According to HSE, ordered AlP0.6As0.4 [Cm, #8] (pressure: 2 GPa) has a calculated min. direct gap of 2.504 eV.